According to HSE06 hybrid DFT, MgZn5GeO8 [Immm] (remark: doubtful: it includes the strain energy of another functional's geometry) has a mixing enthalpy with respect to Fm-3m Mg6GeO8 and Fm-3m Zn6GeO8 of -0.826 meV atom⁻¹.
According to DFT-LDA, Mg4Zn2GeO8 [I4/mmm] (remark: doubtful: it includes the strain energy of another functional's geometry) has a mixing enthalpy with respect to Fm-3m Mg6GeO8 and Fm-3m Zn6GeO8 of -5.497 meV atom⁻¹.